Simulation summary

Calculations on HfMo3N4 [P-3m1] ((0001) biaxial strain, ε = -3%) with SevenNet-0 (machine-learned potential) yield a volume of 10.1 Å³/atom.